We ran PBE on Ru2PrB2 in Fddd and found that its calculated density is 8.03 g/cm3, its energy relative to competing phases is -64 meV/atom and its N(EF) is 0.46 per eV per atom.
We ran r²SCAN on Mn4NaHO4 in I-4 and found that its calculated density is 4.08 g/cm3, its energy relative to competing phases is 56 meV/atom and its crystal binding energy relative to isolated atoms is 4.31 eV atom⁻¹.